1. ferroelectric LiNbO3 (R3c), S substituting for O, 1 in 24: DFT-LDA (remark: doubtful: it includes the strain energy of another functional's geometry) substitution energy E$_{sub}$ 4.47 eV